DFT results

When a surface Hf atom (bonded to 6 O, and to F of the adsorbate; 0.9 Å below the adsorbate-free surface's top heavy atom; one of 3 alike) beside reacted F2 (split into 2 × F (on Hf)) on clean monoclinic HfO2(-111) surface (coverage 0.76 per nm²) is calculated with HSE06 ΔSCF on r²SCAN+rVV10 geometries (remark: its lab check passed, but had no case like this; its calibration, in a metal, may not carry over; other products may be lower; less sure for a transition metal in a compound), the Hf 4f7/2 core ionization energy (relative to the vacuum level of the surface with no adsorbate, calibrated using one experimental peak) is 21.53 eV.